DFT results

Y at the Hf position (Y_Hf) in hexagonal hafnium chromium silicide (Hf2Cr3Si) (P63/mmc) (25% Y doping) was studied in r²SCAN, where its density of states within about 0.4 eV of the Fermi level equals 0.966 states/eV per atom. Within r²SCAN, Cu2ZnSiS2Te2 (Fmm2) is found to have a lattice constant a of 7.853 Å, a lattice constant b of 8.050 Å and a lattice constant c of 11.15 Å. The (110) facet of tetragonal intermetallic TaRh2Al (P4/mmm) (4.1 Å thick film) was studied in HSE03 (remark: doubtful: it includes the strain energy of another functional's geometry), where its surface energy equals 2.49 J/m². The (010) facet of monoclinic iron bismuth tin oxide (FeBi2SnO6) (P21/c) (12.0 Å thick film) was studied in r2SCAN+rVV10, where its magnetic moment equals 0.40 μB per atom.